Calculated properties

PET-OMat-S (machine-learned potential) gives YInSi2O7 (C2) (-3% uniaxial strain along [001]) an elastic strain energy of 4.322 meV/atom and a uniaxial stress σ (positive in tension) of -3.514 GPa. MACE-MPA-0 (machine-learned potential) predicts that RhCo (R-3m) (-0.8% uniaxial strain along [0001]) has an elastic strain energy of 0.921 meV/atom and a uniaxial stress σ (positive in tension) of -2.841 GPa. DFT (PBEsol) predicts that a sheet of SnBiSbTe4 (+1% biaxial strain in its plane) has an elastic strain energy of 1.383 meV/atom and an avg. in-plane σ$_{2D}$ (tension > 0) of 0.955 N/m. MACE-MPA-0 (machine-learned potential) predicts that orthorhombic tungsten iron cobalt phosphide WFeCo$_{2}$P$_{2}$ (Pmc2$_{1}$) (-1.5% isotropic strain within the (001) plane) has an elastic strain energy of 6.099 meV/atom and a mean in-plane stress σ$_{∥}$ (positive = tensile) of -5.816 GPa. SevenNet-0 (machine-learned potential) predicts that In7P5As2 (R3m) (+1.5% biaxial strain in the (0001) plane, other dimensions held) has an elastic strain energy of 4.740 meV/atom and a mean in-plane stress σ$_{∥}$ (positive = tensile) of 1.714 GPa. Tersoff (force field) gives SiO2 (P6222) (-3% biaxial strain in the (0001) plane) an elastic strain energy of 8.250 meV/atom and a mean in-plane stress σ$_{∥}$ (positive = tensile) of -3.043 GPa. DFT-LDA gives orthorhombic tin lead silicide Sn$_{2}$PbSi (Pmm2) ((001) biaxial strain, ε$_{∥}$ = +1.5%, ε$_{⊥}$ = 0) an elastic strain energy of 4.715 meV/atom and a mean in-plane stress σ$_{∥}$ (positive = tensile) of 1.586 GPa. DFT-LDA predicts that 4H-silicon carbide (P6$_{3}$mc) ((0001) biaxial strain, ε$_{∥}$ = +2.25%, ε$_{⊥}$ = 0) has an elastic strain energy of 19.11 meV/atom and a mean in-plane stress σ$_{∥}$ (positive = tensile) of 12.76 GPa. PET-OMat-S (machine-learned potential) gives tetragonal scandium gallium nitride Sc$_{2}$GaN$_{3}$ (I4/mmm) (-2.4% strain applied along the [001] axis) an elastic strain energy of 5.341 meV/atom and a uniaxial stress σ (positive in tension) of -6.651 GPa. rigid-ion Morse (force field) gives rhombohedral ordered MgGe$_{0.5}$Si$_{0.5}$O$_{3}$ (R3) (+1% isotropic strain within the (0001) plane) an elastic strain energy of 2.879 meV/atom and a mean in-plane stress σ$_{∥}$ (positive = tensile) of 4.732 GPa. SevenNet-0 (machine-learned potential) gives Ru9Rh (P-6m2) (-1% biaxial strain in the (0001) plane) an elastic strain energy of 1.540 meV/atom and a mean in-plane stress σ$_{∥}$ (positive = tensile) of -1.698 GPa. SevenNet-0 (machine-learned potential) predicts that rhombohedral ordered In$_{0.5}$Ga$_{0.5}$AlO$_{3}$ (R3) (+1.5% isotropic strain within the (0001) plane) has an elastic strain energy of 5.859 meV/atom and a mean in-plane stress σ$_{∥}$ (positive = tensile) of 6.042 GPa.